Calculated properties

Q: What does r2SCAN give for BaAuPuS3 (space group Cmcm)?
A: The electron mass (along c) is 4.5 m_e, the electron mass (along a) is 7.9 m_e and the electron mass (along b) is 30 m_e.

Q: What does r²SCAN+U give for Co5Mn3O16 (space group Cm)?
A: The electron mass (along b) is 13 m_e and the electron mass (at 22° from the normal to the ab plane) is 33 m_e.

Task: estimate the r2SCAN result for Cs2Cu2HfS4 (space group C2/m).
Answer: electron mass (along b) 0.25 m_e, electron mass (at 2° from c) 0.93 m_e and electron mass (at 2° from the normal to the bc plane) 3.0 m_e

Q: What does r²SCAN+rVV10 give for K2HgBr2F2 (space group I4/mmm)?
A: The electron mass (in the ab plane) is 0.61 m_e and the electron mass (along c) is 0.39 m_e.

Q: What does r²SCAN+U give for Co2As2O7 (space group P-1)?
A: The electron mass (at 17° from [1−10]) is 0.38 m_e, the electron mass (at 12° from [1−11]) is 0.41 m_e and the electron mass (at 22° from [110]) is 0.45 m_e.

Task: estimate the r²SCAN+rVV10 result for C40H34N4 (space group P-1).
Answer: electron mass (along b) 0.58 m_e and electron mass (at 12° from the normal to the bc plane) 49 m_e

Task: estimate the r²SCAN+rVV10 result for HgSiPH (space group P3m1).
Answer: electron mass (in the ab plane) 0.18 m_e and electron mass (along c) 0.47 m_e

Task: estimate the r2SCAN result for Pm2TbHoN4 (space group P2/m).
Answer: electron mass (along b) 0.15 m_e, electron mass (at 10° from [10−1]) 0.16 m_e and electron mass (at 10° from [101]) 0.17 m_e

Q: What does r²SCAN+rVV10 give for K2CeYTe4 (space group P2/m)?
A: The electron mass (along a) is 8.1 m_e, the electron mass (along b) is 10 m_e and the electron mass (normal to the ab plane) is 44 m_e.

Q: What does r2SCAN give for K2Sr(SO4)2 (space group R-3m)?
A: The electron mass (in the ab plane) is 0.51 m_e and the electron mass (along c) is 0.52 m_e.

Task: estimate the r2SCAN result for YSiF7 (space group P2_1/c).
Answer: electron mass (at 15° from c) 21 m_e, electron mass (at 15° from the normal to the bc plane) 30 m_e and electron mass (along b) 32 m_e

Q: What does r2SCAN give for CaTi2IrO8 (space group Cmmm)?
A: The electron mass (along a) is 0.94 m_e, the electron mass (along b) is 9.4 m_e and the electron mass (along c) is 15 m_e.

Q: What does r2SCAN give for Ca2ZnO3 (space group Immm)?
A: The electron mass (along a) is 0.36 m_e, the electron mass (along b) is 0.41 m_e and the electron mass (along c) is 0.42 m_e.

Q: What does r²SCAN+rVV10 give for K2(SH)I (space group P21/m)?
A: The electron mass (at 6° from [10−1]) is 0.37 m_e, the electron mass (along b) is 0.38 m_e and the electron mass (at 11° from [101]) is 0.39 m_e.

Q: What does r²SCAN+rVV10 give for SbPS4 (space group P-1)?
A: The electron mass (normal to the bc plane) is 0.89 m_e, the electron mass (along b) is 3.5 m_e and the electron mass (along c) is 25 m_e.

Q: What does r²SCAN+rVV10 give for RbSrInCl6 (space group P-31c)?
A: The electron mass (in the ab plane) is 0.94 m_e and the electron mass (along c) is 1.2 m_e.

Q: What does r²SCAN+rVV10 give for C20H18I4N4O2 (space group P-1)?
A: The electron mass (along a) is 0.048 m_e, the electron mass (at 6° from the normal to the ab plane) is 8.8 m_e and the electron mass (normal to the ac plane) is 50 m_e.

Task: estimate the r²SCAN+rVV10 result for Cs2ZrSe3 (space group Cmcm).
Answer: electron mass (along c) 0.27 m_e, electron mass (along a) 3.2 m_e and electron mass (along b) 8.2 m_e

Task: estimate the r2SCAN result for Ce2Hf2O5Se2 (space group I4/mmm).
Answer: electron mass (in the ab plane) 0.84 m_e

Q: What does r²SCAN+rVV10 give for BaFe2Se3 (space group Pmc2_1)?
A: The electron mass (along c) is 15 m_e, the electron mass (along a) is 29 m_e and the electron mass (along b) is 44 m_e.

Task: estimate the r²SCAN+rVV10 result for KCrSnSe4 (space group Pm).
Answer: electron mass (along a) 0.33 m_e, electron mass (along b) 0.52 m_e and electron mass (normal to the ab plane) 3.1 m_e

Q: What does r²SCAN+rVV10 give for GaBrCl (space group C2/m)?
A: The electron mass (at 6° from a) is 0.26 m_e, the electron mass (at 6° from the normal to the ab plane) is 0.69 m_e and the electron mass (along b) is 1.0 m_e.

Task: estimate the r2SCAN result for LaYF6 (space group P4_2/m).
Answer: electron mass (along c) 11 m_e

Q: What does r2SCAN give for CsNa(ClO3)2 (space group C2/c)?
A: The electron mass (at 4° from the normal to the bc plane) is 1.8 m_e, the electron mass (along b) is 2.1 m_e and the electron mass (at 4° from c) is 3.0 m_e.

Task: estimate the r²SCAN+rVV10 result for Rb2Pu2ZrTe6 (space group C2/m).
Answer: electron mass (along b) 23 m_e

Task: estimate the r²SCAN+rVV10 result for NaHfCl14 (space group P1).
Answer: electron mass (at 7° from c) 39 m_e

Q: What does r2SCAN give for BaAu(SeO3)2 (space group C2/c)?
A: The electron mass (along b) is 1.6 m_e and the electron mass (at 30° from [10−1]) is 33 m_e.

Task: estimate the r²SCAN+U result for FeIn(AsO4)2 (space group I-4m2).
Answer: electron mass (in the ab plane) 23 m_e and electron mass (along c) 8.8 m_e

Task: estimate the r2SCAN result for NaCoNbSe3 (space group P2_1/m).
Answer: electron mass (along b) 0.23 m_e, electron mass (at 21° from the normal to the bc plane) 7.3 m_e and electron mass (at 10° from [10−1]) 43 m_e

Q: What does r²SCAN+rVV10 give for C3H16Cd2N2O14S3 (space group P-1)?
A: The electron mass (at 14° from [110]) is 0.60 m_e, the electron mass (at 18° from [1−10]) is 0.68 m_e and the electron mass (at 7° from the normal to the ab plane) is 1.5 m_e.

Task: estimate the r²SCAN+rVV10 result for K2SiS3 (space group P-1).
Answer: electron mass (at 13° from c) 0.58 m_e, electron mass (at 8° from the normal to the bc plane) 1.1 m_e and electron mass (at 18° from the normal to the ac plane) 2.9 m_e

Task: estimate the r2SCAN result for RbKPt2O4 (space group Amm2).
Answer: electron mass (along a) 3.2 m_e